amorphous ternary oxide containing indium and zinc in a mole ratio of 1 to 3, O atom (bonded to 2 In and 2 Zn; 2.89 Å from the defect) at an O vacancy holding one H (charge +1; as H on metal; the missing O was bonded to 1 In and 3 Zn; nearest metals Zn at 1.7 Å, Zn at 2.2 Å, In at 2.2 Å, Zn at 2.5 Å and Zn at 3.2 Å) | HSE06 on r2SCAN geometries (remark: such values missed their lab check; a learned potential made the glass) | quadrupole coupling C_Q of ¹⁷O -3.06 MHz
a-SiOₓ (x = 1.75, Si40O70 model), one He atom, at one cell's bottleneck, in a ring of 7 Si and 6 O atoms, centred 2.45 Å from the nearest atom of the undisturbed glass, closest contact He to O 2.52 Å | r2SCAN+rVV10 (remark: the glass is a bond-switching model) | length of the hop over the barrier 3.1 Å | largest net move of an atom of the glass in the hop over the barrier 0.1 Å | barrier of that single hop from its shallower side (at coarser settings) 0.03 eV | barrier of that single hop from its deeper side (at coarser settings) 0.10 eV
Rh(EtCp)(cod) adsorbed on Rh(211) precovered with 7.9 NH per nm², 1.78 nm² cell, cod: 1,5-cyclooctadiene | RPBE//rev-vdW-DF2 (remark: the same calculation in rev-vdW-DF2 missed its lab check on clean surfaces; an adsorbate's ring lies on the surface, and has nearly left its metal; an adsorbed state may be short-lived; it binds differently on the clean surface) | change in adsorption energy from the clean surface (positive if weaker) 0.30 eV
GaP (F-43m) with In replacing 3.12% of the Ga atoms (7.7×10²⁰ cm⁻³), periodic dopants in charge state q = 0, undoped lattice parameters from r2SCAN, w/o SOC | HSE06 on r2SCAN geometries (remark: not checked against measurements) | shift of the valence band edge on doping (aligned at the host's cores) 0.015 eV | spectral weight kept by the valence band edge 99 % | share of the valence band edge on In 1.2 % | shift of the conduction band edge on doping (aligned at the host's cores) 0.001 eV | spectral weight kept by the conduction band edge 99 % | share of the conduction band edge on In 1.8 %
Ca/Ta co-substituted Pca2₁ Hf0.5Zr0.5O2 (Ca on 6.25% of cation sites, Ta on 12.5% of cation sites), 0 GPa, one Hf13Zr13Ta4Ca2O64 quasirandom supercell, spatially uniform +P to −P switching, cross-plane oxygen motion through Pbcm | DFT (LDA) (remark: not checked against measurements) | switching barrier 140.1 meV per formula unit | energy of the reversed state relative to the start, with the dopants left in place 3.0 meV per formula unit | spontaneous polarization (half the charge switched along c) 67.4 μC/cm²
4H-SiC, pair made of a Mg substitutional on Si and a Mg substitutional on Si, 4H, charge state -1, spin 3/2, hk configuration on the Si sublattice, near-C1 symmetry | r2SCAN on HSE06 geometries (remark: such values missed their lab check; not corrected for spin contamination; values under 150 MHz may be the supercell's) | zero-field splitting D (spin-spin part only) 533 MHz | size of the zero-field splitting E (spin-spin part only) 144 MHz
N_O near the Al2O3/Al0.25Ga0.75N(0001) interface, amorphous Al2O3 on Al0.25Ga0.75N(000-1) (N face), interface no. 2, 2.9 Å from the interface into the Al2O3, site with 3 Al nearest neighbours | DFT-HSE06 (remark: one site in one model; includes a wider rearrangement of the stack; not converged with the cell's size; its depth differs with its charge; this method missed its lab check; includes rebonding) | vertical level above valence band of Al0.25Ga0.75N (charge +3 to +2) 2.15 eV | relaxation energy after the vertical transition (charge +3 to +2) 1.67 eV | mass-weighted displacement ΔQ between the charge states (+3/+2) 5.3 amu^½ Å
β-Si3N4 [P63/m], vacancy of Si next to interstitial H, net spin 0 μB at charge +1 and 1 μB at charge 0, in a metastable form at charge 0 | DFT-r2SCAN (remark: the same atoms are lower as another defect; the spin is unsure) | mass-weighted displacement ΔQ between the charge states (+1/0) 1.60 amu^½ Å | largest displacement of an atom between the charge states (+1/0) 0.32 Å
cubic GaAs, pair made of an O substitutional on As and H at an interstitial site, charge +1, spin 1/2, about Cs symmetry, nucleus: Ga with 1 H at 2.26 Å and 3 As at 2.43 to 2.45 Å, with the most spin | DFT-HSE06 (remark: this charge is never the stable one; the isotropic part lacks core polarization) | principal ⁶⁹Ga hyperfine value (smallest in size) 819 MHz | principal ⁶⁹Ga hyperfine value (middle in size) 819 MHz | principal ⁶⁹Ga hyperfine value (largest in size) 1109 MHz
gas-phase dissociative electron attachment e⁻ + ScH(OiPr)2 → Sc(OiPr)2⁻ + H | B2GP-PLYP-D3(BJ)//ωB97X-D3(BJ) (remark: not checked against measurements) | thermochemical threshold energy at 0 K 2.36 eV
bare hexagonal La2O3(0001), ordered monolayer of the carboxylic acid C5H10O2 (R-COOH → RCOO* + H*, R = butyl, H* on a surface anion), 3.74 molecules per nm², 2 per cell | BEEF-vdW on rev-vdW-DF2 geometries (remark: this kind of calculation missed its lab check; such changes were mostly too negative; includes a rearrangement of the surface) | change in work function on coating (the step in the vacuum level, with no band bending) -0.83 eV
Si-P bond breaking in the cluster SiH2(OH)-PH2, modelling phosphorus-doped silicon, by NH2O⁻ in aqueous solution, associative pathway, 3 additional explicit waters, etchant concentration 1 mol/L | ωB97M-V/SMD//B3LYP-D4 (remark: this method missed its lab check; the change with temperature is unreliable) | Gibbs energy barrier at 80 °C (largest rise from the reactants or any minimum reached first) 34.8 kJ/mol | log10 of the Eyring rate per bond in s⁻¹ (80 °C, 1 mol/L of etchant) 7.7